Task: estimate the HSE06 result for La2Ni4InAs3 [P-4m2, #115].
Answer: computed band gap with spin-orbit coupling 0.00 eV

Task: estimate the HSE06 result for Li2YSbO [P4/mmm].
Answer: computed band gap with spin-orbit coupling 0.00 eV